β-silicon nitride, complex formed by a silicon-on-nitrogen antisite and oxygen in an interstitial position, net charge -3, at the N lattice position having 3 Si atoms 1.73 to 1.74 Å away by r2SCAN (remark: such values missed their lab check) → initial-state N 1s binding-energy shift from the perfect crystal (one atom 2.8 Å from the defect's centre) -1.70 eV, initial-state N 1s binding-energy shift from the perfect crystal (one atom 2.9 Å from the defect's centre, the 3rd highest in value of 3 sorts there) -2.19 eV, initial-state N 1s binding-energy shift from the perfect crystal (one atom 2.9 Å from the defect's centre, the 2nd highest in value of 3 sorts there) -1.86 eV, initial-state N 1s binding-energy shift from the perfect crystal (one atom 2.9 Å from the defect's centre, the highest in value of 3 sorts there) -1.51 eV, initial-state N 1s binding-energy shift from the perfect crystal (one atom 3.0 Å from the defect's centre) -2.28 eV, initial-state N 1s binding-energy shift from the perfect crystal (one atom 3.1 Å from the defect's centre) -1.30 eV
AlN (aluminum nitride), complex formed by carbon incorporated on the nitrogen sublattice and hydrogen in an interstitial position, charge state 0 by r2SCAN (remark: such values missed their lab check) → initial-state N 1s binding-energy shift from the perfect crystal (mean over 2 atoms 2.6 Å from the defect's centre) 0.04 eV, initial-state N 1s binding-energy shift from the perfect crystal (mean over 2 atoms 2.8 Å from the defect's centre) -0.05 eV, initial-state N 1s binding-energy shift from the perfect crystal (one atom 3.2 Å from the defect's centre) -0.02 eV, initial-state N 1s binding-energy shift from the perfect crystal (one atom 3.4 Å from the defect's centre) -0.05 eV, initial-state N 1s binding-energy shift from the perfect crystal (one atom 3.6 Å from the defect's centre) 0.01 eV
GaN (gallium(III) nitride), nitrogen self-interstitial, charge state +3 by r2SCAN (remark: such values missed their lab check) → initial-state N 1s binding-energy shift from the perfect crystal (one atom 0.0 Å from the defect's centre) 6.31 eV, initial-state N 1s binding-energy shift from the perfect crystal (one atom 1.1 Å from the defect's centre) 6.14 eV, initial-state N 1s binding-energy shift from the perfect crystal (mean over 2 atoms 2.7 Å from the defect's centre, the lower in value of 2 sorts there) 1.27 eV, initial-state N 1s binding-energy shift from the perfect crystal (mean over 2 atoms 2.7 Å from the defect's centre, the higher in value of 2 sorts there) 1.42 eV, initial-state N 1s binding-energy shift from the perfect crystal (one atom 3.3 Å from the defect's centre, the lower in value of 2 sorts there) 1.17 eV, initial-state N 1s binding-energy shift from the perfect crystal (mean over 2 atoms 3.3 Å from the defect's centre, the higher in value of 2 sorts there) 1.34 eV